DFT results

ilmenite-type cobalt titanate / B3LYP / E_form: -2.63 eV/atom; vs experiment: formation enthalpy = -1207 kJ/mol (298 K)
LiBaF3 in Pm-3m / HSEsol / calculated smallest direct band-gap energy E_g,dir: 8.68 eV; vs experiment: band gap = 9.8 eV
titanium silicon carbide MAX phase / GGA-PBE / magnetization M: 0.00 μ_B/atom
calcium fluoride in Fm3̄m / B3LYP / Debye temperature: 502 K; vs experiment: Debye temperature = 479 K (calorimetric, high-temperature value from specific heat)